Calculated properties

Crystal, Case, Theory, Remark, Principal component of A(¹⁷O) with the smallest absolute value [MHz], Intermediate-magnitude principal value of the ¹⁷O hyperfine tensor [MHz], Largest-magnitude principal value of the ¹⁷O hyperfine tensor [MHz], Core contribution to the ¹⁷O Fermi contact term [MHz]
alpha-quartz SiO2, "complex of F at the O position and As at the Si position, charge +1, spin 1/2, about C1 symmetry, nucleus: O with 2 Si at 1.61 to 1.63 Å, 3.13 Å from the atom with the most spin", HSE06, this charge is never the stable one, -2.73, -2.85, -7.58, 1.02